Simulation summary

trigonal AuSnBi [P3m1, trigonal], (11-20) surface plane, 8.4 Å film by DFT (PBEsol) -> surface energy σ 0.68 J m⁻²
cubic RbKNaSb [F-43m, cubic] by HISS -> calculated smallest direct gap 1.565 eV, direction-averaged hole mass mh (harmonic mean) 0.397 m_0